Computed values

At the DFT-PBEsol level, Nb₅Te₄ (I4/m, tetragonal) shows a density of states within about 0.2 eV of the Fermi level of 0.592 states/eV per atom. At the revTPSS level, O₂SeSrTi (Pmm2, orthorhombic) shows a volume of 18 Å³/atom.